Simulation summary

O4VW [P-42_1m, tetragonal], (0 0 1) face, d_slab = 11.1 Å by HISS -> total magnetic moment per atom 0.33 Bohr magnetons per atom
C8Si7Sn [C2, monoclinic], neutral carbon self-interstitial, calculated in a cell of 48 atoms by r2SCAN -> maximum host-atom displacement 0.575 Å
Sc2Pt3Sn [P-3m1], (10-10) surface, 4.0 Å film by PBEsol -> WF 3.84 eV
Br2Cl4K2Mn [I4/mmm, tetragonal], (1 0 1) face, d_slab = 5.7 Å by PBEsol+U+SOC -> max. atomic spin moment ms 3.571 μB, maximum absolute local orbital moment 0.017 μB
PTeU [I4/mmm, tetragonal], (1 0 0) face, d_slab = 4.0 Å by SevenNet-l3i5 (machine-learned potential) -> surface formation energy 0.79 J m-2
Al6CuRu [P2/m, monoclinic], neutral copper-site vacancy, 32-atom supercell, referenced to the pure elements by PET-OMAD-S (machine-learned potential) -> defect formation enthalpy ΔHf 0.77 eV
Ga2MgN4Si [I-42m, tetragonal], (1 0 0) face, d_slab = 9.1 Å by PBEsol+D3(BJ) (remark: doubtful: the gap is so narrow that the bands may be crossed or inverted) -> computed energy gap 0.12 eV
Li4NbS8TaV2 [Imm2, orthorhombic] by MACE-MPA-0 (machine-learned potential) -> E_f -1.18 eV atom⁻¹
Al4W [Cm, monoclinic], zirconium substitutional on tungsten (11-fold site), 1 in every 9 substituted by AM05 -> near-Fermi-level density of states (DOS, window half-width ≈ 0.4 eV) 0.318 states/eV per atom
InGa2As2Sb [I-4m2], (100) surface, 8.4 Å film by SevenNet-l3i5 (machine-learned potential) -> surface formation energy 0.45 J m-2
AgCu4Zn5 [P4/mmm, tetragonal], (1 1 0) face, d_slab = 4.0 Å by PBEsol (remark: doubtful) -> near-Fermi-level density of states (DOS, window half-width ≈ 0.2 eV) 0.337 states/eV per atom
CaMg5Se6 [P31m, trigonal] by PET-MAD-S 1.6 (machine-learned potential) -> isotropic shear modulus μ (Hill approximation) 12.75 GPa, isotropic Young's modulus in the Voigt–Reuss–Hill (VRH) scheme 34.94 GPa, highest Γ-point phonon frequency of the simulation cell 291.7 cm⁻¹, Poisson's ratio (Hill) 0.370, speed of sound (longitudinal, polycrystalline) 4.407 km/s, transverse acoustic velocity vT in polycrystalline form 2.003 km/s